Simulation summary

Task: estimate the PBEsol ΔSCF on r2SCAN+rVV10 geometries result for an N atom (bonded to 2 C and Si) of intact adsorbed SiMe2(NMe2)2 on dried amorphous SiO2, with strained, exposed Si and 1.4 free OH per nm² (coverage 0.69 per nm²) (remark: its lab check passed, but had no case like this; one small patch, and a learned potential made the glass; the surface is metastable, as it has a lower form).
Answer: N 1s core-electron binding energy (CEBE) from the adsorbate-free substrate's vacuum level on a scale anchored to one measured line 405.12 eV

Q: What does HSE06 ΔSCF on r2SCAN+rVV10 geometries give for an N atom (bonded to 2 C and Si, and to Al of the surface) of intact adsorbed SiMe3(NMe2) on clean α-Al2O3(0001) (areal coverage of 0.73 per square nanometer) (remark: its lab check passed, but had no case like this)?
A: The N 1s core-electron binding energy (CEBE) from the adsorbate-free substrate's vacuum level on a scale anchored to one measured line is 404.97 eV.

Task: estimate the r2SCAN ΔSCF on r2SCAN+rVV10 geometries result for an N atom (bonded to 3 C; one of 2 alike) of intact adsorbed 1,3-dimethylimidazol-2-ylidene on clean Cu(111) surface (areal coverage of 1.14 per square nanometer) (remark: its lab check passed, but had no case like this; the hole is probably overscreened in this small cell).
Answer: binding energy Eb of the nitrogen 1s level with respect to the Fermi energy after calibration to one experimental line 401.00 eV

Task: estimate the r2SCAN ΔSCF on r2SCAN+rVV10 geometries result for an N atom (in C11H24HfN3; bonded to 2 C and Hf; one of 2 alike) of reacted HfCp(NMe2)3 (split into C9H17HfN2 (on O) and C2H7N (with H from the slab, with no bond to the surface)) on amorphous HfO2 with 6.7 OH groups/nm² (areal coverage of 0.84 per square nanometer) (remark: its lab check passed, but had no case like this; one small patch, and a learned potential made the glass; other products may be lower).
Answer: N 1s core-electron binding energy (CEBE) from the adsorbate-free substrate's vacuum level on a scale anchored to one measured line 401.35 eV

Task: estimate the PBEsol ΔSCF on r2SCAN+rVV10 geometries result for a surface N atom (bonded to 2 H and Si, and to Al of the adsorbate; donating an H bond to N; level with the adsorbate-free surface's top heavy atom) beside intact adsorbed AlMe3 on β-Si3N4(0001) with 6.0 NH2 and 6.0 NH per nm² (coverage 0.67 per nm²) (remark: its lab check passed, but had no case like this).
Answer: N 1s core-electron binding energy (CEBE) from the adsorbate-free substrate's vacuum level on a scale anchored to one measured line 402.64 eV and nitrogen 1s core-electron binding energy shift (ΔCEBE) from the same level in the substrate 2.09 eV

Task: estimate the RPBE ΔSCF on r2SCAN+rVV10 geometries result for a surface N atom (bonded to 5 Ti, and to Co of the adsorbate; 0.1 Å below the adsorbate-free surface's top heavy atom) beside intact adsorbed CoCp(CO)2 on clean TiN(100) (areal coverage of 0.86 per square nanometer) (remark: its lab check passed, but had no case like this; partly dissociated, with a bond stretched by over 18%).
Answer: binding energy Eb of the nitrogen 1s level with respect to the Fermi energy after calibration to one experimental line 397.34 eV and nitrogen 1s core-electron binding energy shift (ΔCEBE) from the same level in the substrate 0.13 eV

Q: What does HSE06 ΔSCF give for an added N atom (bonded to 1 H at 1.01 Å and 2 Si at 1.70 Å; 1.3 Å into the Si from the interface) at a regular Si-Si bond with added NH (charge 0; 1.4 Å into the Si from the interface) in a stack of SiO2/Si(001) (model 2) (remark: atoms' shifts narrowly missed their lab check; one small model of the interface)?
A: The depth of the N 1s core level below the Si valence band maximum, calibrated using one measured XPS peak is 397.03 eV.

Task: estimate the RPBE ΔSCF on r2SCAN+rVV10 geometries result for an N atom (bonded to 2 C, and to Ru of the surface) of intact adsorbed 1,2,4-triazole on clean Ru(0001) surface (areal coverage of 0.99 per square nanometer) (remark: its lab check passed, but had no case like this).
Answer: binding energy Eb of the nitrogen 1s level with respect to the Fermi energy after calibration to one experimental line 398.39 eV

Q: What does PBEsol ΔSCF on r2SCAN+rVV10 geometries give for a surface N atom (bonded to 3 Al, and to Si of the adsorbate; 0.2 Å above the adsorbate-free surface's top heavy atom) beside reacted SiMe3Cl (split into C3H9Si (on Al and N) and Cl (on Al)) on clean AlN(10-10) (areal coverage of 1.08 per square nanometer) (remark: its lab check passed, but had no case like this; other products may be lower)?
A: The N 1s core-electron binding energy (CEBE) from the adsorbate-free substrate's vacuum level on a scale anchored to one measured line is 402.22 eV and the nitrogen 1s core-electron binding energy shift (ΔCEBE) from the same level in the substrate is 0.87 eV.

Q: What does PBEsol ΔSCF on r2SCAN+rVV10 geometries give for an N atom (in C2H6N; bonded to 2 C, and to 2 Zn of the surface; one of 2 alike) of the adsorbed product of the step Hf(NMe2)3* → Hf(NMe2)2* + NMe2* (earlier: Hf(NMe2)4 dissociates at its bond to NMe2) on bare wurtzite ZnO(10-10) (coverage 0.75 per nm²) (remark: its lab check passed, but had no case like this; the product may have lower forms)?
A: The N 1s core-electron binding energy (CEBE) from the adsorbate-free substrate's vacuum level on a scale anchored to one measured line is 403.71 eV.

Task: estimate the HSE06 ΔSCF on r2SCAN+rVV10 geometries result for a surface N atom (bonded to 2 H and Si, and to In of the adsorbate; donating an H bond to N; 0.1 Å below the adsorbate-free surface's top heavy atom) beside intact adsorbed InMe3 on Si(100)-(2×1) with every dimer capped by one NH2 and one H, the NH2 groups aligned on one side of the row (areal coverage of 0.85 per square nanometer) (remark: its lab check passed, but had no case like this).
Answer: N 1s core-electron binding energy (CEBE) from the adsorbate-free substrate's vacuum level on a scale anchored to one measured line 402.84 eV

Q: What does PBEsol ΔSCF on r2SCAN+rVV10 geometries give for an N atom (bonded to 2 H and C, and to Ti of the surface) of intact adsorbed aniline on clean C54 TiSi2(001) surface (areal coverage of 0.64 per square nanometer) (remark: its lab check passed, but had no case like this; the thin slab distorts; the surface is metastable, as it has a lower form; a bond of the surface opens)?
A: The binding energy Eb of the nitrogen 1s level with respect to the Fermi energy after calibration to one experimental line is 400.86 eV.

Task: estimate the PBEsol ΔSCF on r2SCAN+rVV10 geometries result for an N atom (in C8H24N4Ta; bonded to 2 C and Ta; N-C 1.45 to 1.46 Å, N-Ta 2.01 Å) of reacted Ta(NMe2)5 (split into C8H24N4Ta (on Al and Ru), C2H5N (on Al and Ru) and H (on Ru)) on clean RuAl(110) (areal coverage of 1.00 per square nanometer) (remark: its lab check passed, but had no case like this; other products may be lower).
Answer: binding energy Eb of the nitrogen 1s level with respect to the Fermi energy after calibration to one experimental line 398.54 eV

Task: estimate the HSE06 ΔSCF result for an added N atom (bonded to 1 Zn at 1.93 Å, 1 Ga at 1.94 Å and 2 Al at 1.95 to 2.03 Å; 1.2 Å into the amorphous Al2O3 from the interface) at an O vacancy with 2 N in place of 2 O beside it (charge 0; 1.3 Å into the amorphous Al2O3 from the interface) in a stack of amorphous Al2O3 on an amorphous InGaZn4O7 substrate (remark: atoms' shifts narrowly missed their lab check; one small model of the interface; includes a wider rearrangement of the stack; atoms move off their sites).
Answer: N 1s core-level binding energy referenced to the a-InGaZn4O7 VBM (calibrated against one experimental line) 394.07 eV

Q: What does LAK ΔSCF on r2SCAN geometries give for an N atom (bonded to 5 Ta at 2.07 to 2.34 Å; 2.3 Å from the defect's centre; 4.0 Å into the electrode from the electrode's outer plane) at interstitial O (3.3 Å into the electrode from the electrode's outer plane) in a stack of sandwich of non-crystalline Al2O3 between TaN(001) slabs (oxygen content raised by 4.8 atoms per nm²) (remark: atoms' shifts narrowly missed their lab check; one small model of the interface; the stack has a lower, rebuilt form; includes a wider rearrangement of the stack)?
A: The binding energy of the nitrogen 1s core level from the Fermi energy, calibrated using one experimental line is 397.00 eV and the N 1s BE shift vs. the mean BE inside the defect-free electrode is -1.11 eV.

Task: estimate the LAK ΔSCF on r2SCAN geometries result for an added N atom (bonded to 2 Ti at 1.87 to 1.94 Å and 1 Hf at 1.99 Å; 1.7 Å into the monoclinic HfO2(010) from the electrode's outer plane) at interstitial N (1.7 Å into the monoclinic HfO2(010) from the electrode's outer plane) in a stack of monoclinic HfO2(010) between TiN(001) electrodes with 3.7 more O per nm² (remark: atoms' shifts narrowly missed their lab check; one small model of the interface; includes a wider rearrangement of the stack).
Answer: binding energy of the nitrogen 1s core level from the Fermi energy, calibrated using one experimental line 395.23 eV and N 1s BE shift vs. the mean BE inside the defect-free electrode -1.87 eV

Task: estimate the r2SCAN ΔSCF on r2SCAN+rVV10 geometries result for an N atom (bonded to 2 H and C, and to Zr of the surface; donating an H bond to O) of intact adsorbed aniline on ZrO2(-111) (monoclinic, clean surface) (areal coverage of 0.75 per square nanometer) (remark: its lab check passed, but had no case like this).
Answer: N 1s core-electron binding energy (CEBE) from the adsorbate-free substrate's vacuum level on a scale anchored to one measured line 405.29 eV

Task: estimate the HSE06 ΔSCF on r2SCAN+rVV10 geometries result for an N atom (bonded to 2 C and Ta; one of 3 alike) of intact adsorbed Ta(NMe2)5 on clean a-InGaZnO4 slab (areal coverage of 0.86 per square nanometer) (remark: its lab check passed, but had no case like this; one small patch, and a learned potential made the glass; partly dissociated, with a bond stretched by over 18%; at best metastable, as a reacted form is lower; a bond of the surface opens).
Answer: N 1s core-electron binding energy (CEBE) from the adsorbate-free substrate's vacuum level on a scale anchored to one measured line 403.54 eV

Q: What does RPBE ΔSCF on r2SCAN+rVV10 geometries give for an N atom (bonded to N, and to 3 Mo of the surface) of intact adsorbed N2O on clean Mo(110) surface (areal coverage of 0.89 per square nanometer) (remark: at best metastable, as a reacted form is lower)?
A: The binding energy Eb of the nitrogen 1s level with respect to the Fermi energy after calibration to one experimental line is 397.92 eV.